formula	space group	case	functional	remark	result
amorphous Ga-Zn oxide (Ga:Zn = 1:5)	-	O atom (bonded to 4 Zn; 2.66 Å from the defect) at an O vacancy (charge +2; the missing O was bonded to 4 Zn; nearest metals Zn at 2.1 Å, Zn at 2.4 Å, Zn at 2.6 Å, Zn at 3.0 Å and Ga at 3.2 Å)	HSE06 on r2SCAN geometries	such values missed their lab check; a learned potential made the glass; includes a lasting rearrangement of the glass	C_Q (e²qQ/h) of ¹⁷O -1.39 MHz
clean Al(111) single-crystal surface	-	ordered monolayer of the carboxylic acid C8H8O2 (R-COOH → RCOO* + ½ H2, R = benzyl), molecular coverage 3.63 nm⁻², 1 per periodic cell	optB88-vdW on rev-vdW-DF2 geometries	not checked against measurements; noisy by about 0.05 eV	work function of the surface without the monolayer 4.23 eV
hafnium oxide	Pca21	La at the Hf position paired with N at the O position, charge 0, at a 4-fold site of O, C1 symmetry, local vibrational mode: the only one, mainly a stretch of O-N	DFT (r2SCAN)	the structure may be metastable in r2SCAN; may lie within the host's longitudinal optical band	fraction of the mode's kinetic energy localized on the defect's N atom 0.42; fraction of the mode's kinetic energy on one O atom 1.53 Å from the defect N atom 0.38
stibnite antimony trisulfide	Pnma	Li interstitial	DD-RSH-CAM	this charge state isn't settled	r_min(Li–S), charge state q = -1 2.30 Å
oxidative attack of aqueous H2O2, accompanied by the F⁻ ion, on the Ge–Si bond of the SiGe model cluster GeH2(OH)-SiH3	-	extra explicit H2O: 3, etchant: 1 M and preassociated, oxidation: multistep	ωB97M-V/SMD//B3LYP-D4	this method missed its lab check; ωB97M-V's barriers for Ge and SiGe are far above those from measured etch rates	ΔG‡ component at 25 °C from the electronic energy in vacuum -31.0 kJ/mol; implicit solvation term in ΔG‡ (25 °C) 71.2 kJ/mol; zero-point energy contribution to the Gibbs free energy of activation at 25 °C -5.5 kJ/mol; thermal enthalpy contribution to the Gibbs free energy of activation at 25 °C 1.5 kJ/mol; −TΔS contribution to ΔG‡ at 25 °C 45.6 kJ/mol
a-Al2O3 with an areal fluorine density of 7.2×10¹⁴ cm⁻²	-	ligand transfer F* + Zn(CH3)2 → CH3* + ZnF(CH3), which hands CH3 to a top Al atom (originally bonded to 2 O and 2 F), periodic surface cell, 1.11 nm² in area	transition-state theory on HSE06-D3(BJ)//r2SCAN+rVV10	r2SCAN+rVV10 missed its lab check on barriers; one patch of a glass that a learned potential made; the products lie above the transition state; the surface is metastable, as it has a lower form	log10 of the rate per vacant site in s⁻¹ for barrier crossing from the gas phase, 1 Torr and 150 °C 1.7; log10 of the rate per vacant site in s⁻¹ for barrier crossing from the gas phase, 1 Torr and 250 °C 1.6; log10 of the rate per vacant site in s⁻¹ for barrier crossing from the gas phase, 1 Torr and 350 °C 1.6; log10 of the surface reaction rate constant in s⁻¹ at 150 °C, from the adsorbed state 6.0; log10 of the surface reaction rate constant in s⁻¹ at 250 °C, from the adsorbed state 7.2; log10 of the surface reaction rate constant in s⁻¹ at 350 °C, from the adsorbed state 8.0
the reaction Co(tmeda)Cl2* + SiH3* → Co(tmeda)Cl* + SiH3Cl* on Si-terminated CoSi2(111)	-	tmeda: tetramethylethylenediamine	harmonic transition-state theory on RPBE//rev-vdW-DF2	only an estimate, as no saddle converged	base-10 logarithm of the per-site forward rate constant in s⁻¹ at 200 °C and unit coverages 7.0; base-10 logarithm of the per-site forward rate constant in s⁻¹ at 300 °C and unit coverages 7.8; base-10 logarithm of the per-site forward rate constant in s⁻¹ at 400 °C and unit coverages 8.3
α-cristobalite SiO2(101) with 4.9 single silanols per nm²	-	reaction O-Si(SiCl3)Cl2* + H2O → O-SiCl2(OH)* + SiHCl3 (co-reactant's ligand exchange; following O-H* + Si2Cl6 → O-Si(SiCl3)Cl2* + HCl; the grafted Si is bonded to one O of the surface; SiCl3 = trichlorosilyl), 1.63 nm² cell	transition-state theory on HSE06-D3(BJ)//r2SCAN+rVV10 with a CCSD(T) cluster correction	r2SCAN+rVV10 missed its lab check on barriers; a higher saddle may lie on the way; other bonds change too	base-10 logarithm of the forward reaction rate (s⁻¹ per vacant site) for the gaseous reactant at 1 Torr and 100 °C -16.1; base-10 logarithm of the forward reaction rate (s⁻¹ per vacant site) for the gaseous reactant at 1 Torr and 200 °C -12.3; base-10 logarithm of the forward reaction rate (s⁻¹ per vacant site) for the gaseous reactant at 1 Torr and 300 °C -9.9; base-10 logarithm of the forward reaction rate (s⁻¹ per vacant site) for the gaseous reactant at 1 Torr and 400 °C -8.1; base-10 logarithm of the forward reaction rate constant (s⁻¹) from the adsorbed complex at 100 °C -13.6; base-10 logarithm of the forward reaction rate constant (s⁻¹) from the adsorbed complex at 200 °C -8.1
a single Co adatom on two layers of pseudomorphic Ag on Mo(110)	-	-	transition-state theory on RPBE with r2SCAN+rVV10's prefactor	not checked against measurements; a lower site may have been missed; the added element's arrangement is assumed	hop frequency per pathway in the second easiest direction at 25 °C 1.9e+09 s⁻¹; hop frequency per pathway in the second easiest direction at 100 °C 8.4e+09 s⁻¹; hop frequency per pathway in the second easiest direction at 250 °C 4.6e+10 s⁻¹; hop frequency per pathway in the second easiest direction at 400 °C 1.2e+11 s⁻¹
hydroxylated β-Ga2O3 substrate, (010) face, OH site density 5.8 nm^-2 (terminal) and 5.8 nm^-2 (bridging)	-	reaction O-GaEt2* + H2O2 → O-GaEt(OEt)* + H2O (oxidant's insertion; following O-H* + GaEt3 → O-GaEt2* + C2H6; the grafted Ga is bonded to one O and one OH of the surface), slab model with a 1.37 nm² lateral cell	HSE06-D3(BJ)//r2SCAN+rVV10	not checked against measurements; a higher saddle may lie on the way; a lower path may exist; a structure isn't fully relaxed; the barrier may be largely the molecule's release from another site	Ea from the adsorbed state 1.74 eV; transition state energy with respect to the isolated reactants 0.76 eV; Eb,rev referenced to the adsorbed products 5.56 eV
wurtzite aluminum nitride	-	Zn at the Al position paired with a H interstitial, charge -1, spin 1/2, about Cs symmetry, nucleus: Al with 4 N at 1.87 to 1.90 Å, 4.0 Å from the atom with the most spin	r2SCAN on HSE06 geometries	this charge is never the stable one	quadrupole coupling constant CQ(²⁷Al) 1.93 MHz; net spin within the atom's Voronoi cell 0.011 electrons
interstitial H in amorphous In-La oxide (In:La = 5:1)	-	mean over sites	hybrid DFT (HSE06)	a learned potential made the glass; not checked against measurements; a larger cell would probably lower r2SCAN's barrier at some sites	lowest elementary-step barrier for H leaving a metal to become a hydroxyl, charge -1 1.18 eV
β-Si3N4	P63/m	Fe on Si's site, in its lowest form at each charge	DFT (r2SCAN)	the spin is unsure; the supercell may bias an open shell's anisotropy; a doubtful electronic state; not checked against measurements	minimum principal component of the elastic dipole tensor for q = 0 (positive = expansive) 4.2 eV; intermediate eigenvalue of the elastic dipole tensor in charge state 0 (positive for lattice expansion) 10.0 eV; largest eigenvalue of the defect force-dipole tensor at charge 0 (positive when the defect expands the lattice) 10.2 eV
zinc blende GeSi	-	Au at the Si position, ordered model, q = +1	DFT (r2SCAN)	rough, as its electronic state depends on the k-points; sensitive to a small gap between the defect's levels	minimum principal value of the onsite force-constant tensor Φii of the gold atom 7.1 eV/Å²; on-site IFC of Au (intermediate axis) 7.1 eV/Å²; largest eigenvalue of the on-site force-constant matrix of Au 12.4 eV/Å²
Cl on Se's site beside Cl on Se's site across the layer in free-standing monolayer 2H-WSe2	-	-	r2SCAN+rVV10	such values missed their lab check	charge-state transition level (0/-1) referenced to the VBM 1.64 eV; charge-state transition level (0/-1) under the CBM 0.06 eV; Fermi-level position of the 0/-1 charge-state transition, with the vacuum level as zero -3.71 eV
a shorted capacitor of polar (Pca21) ZrO2 (001) between Mo(110) electrodes	-	8 cation planes thick, bcc Mo strained to fit the film, abrupt single-domain model, polarization counted from cubic fluorite, with 1 O added for each outermost cation at its top interface	PBEsol on r2SCAN+rVV10 geometries	not checked against measurements; such voltages were far off in lab checks, mostly with the wrong sign	internal bias voltage at zero displacement field (top minus bottom electron barrier height) 0.14 V
a-In-Zn-O (cation ratio In:Zn = 5:1)	-	O atom (bonded to 3 In and 1 Zn at 2.04 to 2.34 Å), no defects, quench #5	r2SCAN with semicore states	such values missed their lab check; a learned potential made the glass; the sign means little, as η is near 1	C_Q (e²qQ/h) of ¹⁷O 2.54 MHz
diffusive transport of indium along the Cu(111)/TiN(111) coincidence interface (TiN terminated by N)	-	4:3 surface unit cells, twist angle 30°, in-plane strain in TiN of -2.4% and -2.4%	RPBE	the same calculation in r2SCAN missed its lab check; an idealized interface	energy of substitutional In relative to the lowest-energy In configuration there 0.10 eV; energy of the In–vacancy complex on Cu sites above the most stable In configuration there 0.00 eV
the reaction SiHCl3* → SiCl3* + H* on Si-terminated TaSi2(10-12) precovered with 6.5 I per nm²	-	1.53 nm² cell	rev-vdW-DF2	this method missed its lab check on clean surfaces' barriers; the barrier may be too high, as the path starts above the reactants' lowest state; the surface itself rearranges; the layer rearranges into a higher form than its reference, and a lower one may exist; the search may have missed a lower arrangement of the layer	saddle-point energy with respect to the gaseous reactant 2.60 eV
palladium monosilicide	Pnma	substrate-free layer, 1.12 nm thick, parallel to the (100) plane, atomic layers: 16, termination: Si on Pd (both surfaces), as-cut outer layer spacing: 0.97 Å	DFT (r2SCAN)	not checked against measurements	per-atom excess energy E_exc vs. bulk (0 K) 0.273 eV atom⁻¹; energy relative to bulk, normalised to the nominal surface area (T = 0 K) 1.65 J/m2
gas-phase dissociation Co(CO)(NO)(py) → Co(CO)(py) + NO	-	py: pyridine	PBE0-D3(BJ)//ωB97X-D3(BJ)	not checked against measurements	bond dissociation energy at 0 K 1.81 eV
4H-SiC	P63mc	P on Si's site next to a vacancy of Si, 4H polytype, charge -1, Cs symmetry, local vibrational mode: the 2nd highest of 2, mostly of atoms other than the defect's P, in a phonon gap	HSE06 at r2SCAN's lattice	its lab check passed, but had no case like this	harmonic frequency ω 735 cm⁻¹
scission of surface-bound RhCl(CO)2 into surface-bound RhCl(CO) and CO on Rh(111) predosed with Zn to 15.9 atoms/nm²	-	slab area 1.01 × 10⁻¹⁴ cm² per cell	rev-vdW-DF2	this method missed its lab check on clean surfaces' barriers; it may split as it lands	transition-state energy relative to the adsorbed reactant 0.95 eV
clean Si(100)-p(2×2) with buckled dimers	-	C atom (bonded to H, 2 C and Pt; one of 2 alike) of intact adsorbed Pt(MeCp)Me3, adsorbed at an areal density of 0.85/nm²	PBEsol ΔSCF on r2SCAN+rVV10 geometries	not checked against measurements; partly dissociated, with a bond stretched by over 18%; at best metastable, as a reacted form is lower	core-level C 1s binding-energy shift (relative to C bonded to H, 2 C and Pt in gaseous Pt(MeCp)Me3, a mean over 2 such atoms) -0.53 eV
amorphous In-Ga oxide (In:Ga = 1:1)	-	O atom (bonded to 2 In and 2 Ga at 1.89 to 2.29 Å) (the higher in coupling of 2 such), defect-free, quenched sample 8	r2SCAN with semicore states	such values missed their lab check; a learned potential made the glass	C_Q (e²qQ/h) of ¹⁷O 2.80 MHz
amorphous In-Zn oxide (In:Zn = 1:2)	-	O atom (bonded to 2 In and 2 Zn; 2.85 Å from the defect) (the higher in coupling of 2 such) at an O vacancy with two H 4.1 and 4.2 Å away (charge 0; as two H on metals; the missing O was bonded to 4 In; the metals nearest to the vacant site are In at 2.3 Å, In at 2.6 Å, In at 2.6 Å, In at 2.8 Å and Zn at 3.0 Å)	DFT (r2SCAN)	such values missed their lab check; a learned potential made the glass	C_Q (e²qQ/h) of ¹⁷O 2.95 MHz; electric field gradient asymmetry parameter 0.01
a-In-Ga-O (cation ratio In:Ga = 1:5)	-	Ga atom (bonded to 5 O at 1.90 to 2.14 Å), no defects, quench #4	LAK on r2SCAN geometries	such values missed their lab check; a learned potential made the glass	NQCC C_Q for Ga-71 27.2 MHz
gas-phase dissociative ionization e⁻ + SbMe2(tBu) → SbMe2 + tBu⁺ + 2 e⁻	-	-	PBE0-D3(BJ)//ωB97X-D3(BJ)	not checked against measurements	Eth (thermochemical, 0 K) 8.78 eV
F occupying the oxygen site in amorphous 3:1:2 In-Ga-Zn oxide	-	at an O site with original bond lengths of 1.93 and 1.94 Å (Zn–O) and 2.05 Å (In–O)	hybrid DFT (HSE06)	a learned potential made the glass; not checked against measurements; one site in one model	Fermi level, counted upwards from the conduction band minimum, at which the ion takes two electrons and parts into a neutral O vacancy and a distant ion (charge +1) 0.72 eV
gaseous ZnClBr	-	name: bromochlorozinc	binary-encounter-Bethe (BEB) theory on G0W0 levels//ωB97X-D3(BJ)	not checked against measurements	⟨σ_ion v⟩ for Maxwellian electrons at kT_e = 2 eV 2.2e-16 m³/s; ⟨σ_ion v⟩ for Maxwellian electrons at kT_e = 3 eV 2.1e-15 m³/s; ⟨σ_ion v⟩ for Maxwellian electrons at kT_e = 5 eV 1.4e-14 m³/s; ⟨σ_ion v⟩ for Maxwellian electrons at kT_e = 10 eV 7.4e-14 m³/s
wurtzite GaN	P63mc	Mg on Ga's site, charge -1, C3v symmetry, local vibrational mode: the highest of 2, 2-fold degenerate, in a phonon gap	DFT (r2SCAN)	its lab check passed, but had no case like this	harmonic isotopic frequency shift on replacing ²⁴Mg with ²⁶Mg at the defect's Mg site -5.9 cm⁻¹
fluorinated bixbyite In2O3(111), with 3.4 F per nm²	-	ligand transfer F* + Zn(CH3)2 → CH3* + ZnF(CH3), which hands CH3 to a top In atom (originally bonded to 3 O and 3 F), 1.78 nm² cell	ωB97M-V//r2SCAN+rVV10	not checked against measurements; the reagent may bind far more strongly at the surface's O	energy of adsorption before the reaction step (negative if bound) -0.87 eV